Calculated properties

Within LAK on r2SCAN geometries, α-Ga2O3 (R-3c) doped with Mo on 1.56% of the Ga sites (6.5×10²⁰ cm⁻³) (periodic array of neutral dopants, at the undoped r2SCAN lattice, no spin-orbit coupling) (remark: not checked against measurements) is found to have a mean position of the minority-spin Mo d resonance in the conduction band with respect to the valence band top of 5.90 eV, a lowest energy of the minority-spin Mo d-like level lying in the conduction band, measured from the valence-band maximum of 5.82 eV, an upper edge of the minority-spin Mo d resonance in the conduction band relative to the VBM of 6.02 eV, a degree of filling of the minority-spin molybdenum d impurity level lying in the conduction band of 0.0 % and a localisation on Mo of the minority-spin Mo d level resonant in the conduction band of 74 %.